compound & symmetry & case & functional & largest shift of a host atom [Å] \\
\hline
SnPbPt$_{10}$Si$_2$ & Pmmm, orthorhombic & neutral point defect V$_\text{Pt}$ (site 4 of 4), 28-atom cell & DFT-PBEsol & 0.164 \\
Al$_3$NO$_3$ & R$\bar{3}$m, rhombohedral & neutral point defect N$_\text{i}$, 28-atom cell & DFT-PBEsol & 0.563 \\
HgMgSeTe & R3m, rhombohedral & neutral point defect H$_\text{i}$, 28-atom cell & DFT-r2SCAN & 0.565 \\
rock-salt ZrC & Fm-3m & neutral Zr interstitial, 32-atom cell & DFT-PBEsol & 0.437 \\
alpha-GaF$_3$ & - & neutral point defect Ga$_\text{i}$, 32-atom cell & DFT-PBE & 0.265 \\
Na6HgSb & P-6m2 & neutral O interstitial, 24-atom cell & DFT-PBEsol & 0.273 \\
ordered AlAs$_{0.75}$Sb$_{0.25}$ & Pmm2, orthorhombic & neutral point defect Sb$_\text{i}$, 32-atom cell & DFT-r2SCAN & 1.504 \\
Al2SeS & P-6m2 & neutral Se interstitial, 32-atom cell & PBE+D3(BJ) & 0.873 \\